Calculated properties

We ran HISS on Zr5Hg in P4/mmm (on the lattice of Zr5Zn) and found that its lowest optical phonon at the zone centre (negative if imaginary) is 72.03 cm⁻¹. We ran PBEsol on ReHf in #221 and found that its formation energy is -0.28 eV/atom. We ran HISS on yttrium orthoaluminate in #62 (biaxial ε<sub>∥</sub> = -0.8%, (001) plane) and found that its theoretical smallest direct gap is 8.222 eV. We ran PBEsol on Mg2Zn3Se4Te in R3m and found that its elastic constant C13 is 33.43 GPa, its elastic constant C33 is 98.62 GPa, its elastic constant C44 is 11.95 GPa, its Poisson's ratio (Hill average) is 0.346, its longitudinal speed of sound in a polycrystal is 4.104 km/s and its transverse speed of sound in a polycrystal is 1.994 km/s. We ran PBEsol on SnCdTe<sub>2</sub> in #166 and found that its density of states within about 0.2 eV of the Fermi level is 0.182 states/eV per atom. We ran HSE06 on GaPtCa<sub>2</sub>O<sub>6</sub> in #148 (at 16 gigapascals) and found that its lowest optical phonon at the zone centre (negative if imaginary) is 79.97 cm⁻¹. We ran r²SCAN on Cu<sub>2</sub>MgSiSe<sub>4</sub> in #31 (+2.4% strain applied along the [010] axis) (remark: doubtful) and found that its static dielectric constant is 9.1. We ran PET-OMat-S (machine-learned potential) on Zn<sub>3</sub>Rh<sub>6</sub>NbHf<sub>2</sub> in #71 and found that its elastic Debye temperature is 297.9 K. We ran r2SCAN+rVV10 on MgSi2 in R-3m and found that its density of states within about 0.2 eV of the Fermi level is 0.243 states/eV per atom and its mean Fermi velocity is 7.732 10⁵ m/s. When ordered In<sub>0.5</sub>Ga<sub>0.5</sub>N in #166 (biaxial ε<sub>∥</sub> = +1.6%, (10-10) plane) is calculated with LAK, the volume is 11.5 Å³/atom. When MgIr2ZnGa2 in P-3m1 is calculated with r²SCAN, the volume is 14.4 Å³/atom. We ran PBEsol on Ca2AuAg in Fm-3m and found that its density of states within about 0.2 eV of the Fermi level is 0.690 states/eV per atom, its mean Fermi velocity is 6.413 10⁵ m/s, its Drude plasma energy (mean over directions) is 6.282 eV and its resistivity times mean free path, ρλ (mean over directions) is 9.337 10⁻¹⁶ Ω m².